Calculated properties

1. NbRe2 (space group P-3m1): DFT-r2SCAN ρλ perpendicular to the c-axis 5.628 10⁻¹⁶ Ω m², ρλ figure of merit for c-axis transport 5.848 10⁻¹⁶ Ω m², Poisson's ratio νH in the Hill approximation 0.302, longitudinal sound speed in the polycrystalline material 5.501 km/s, transverse sound velocity vt of the polycrystalline aggregate 2.931 km/s, Debye temperature (elastic) 389.6 K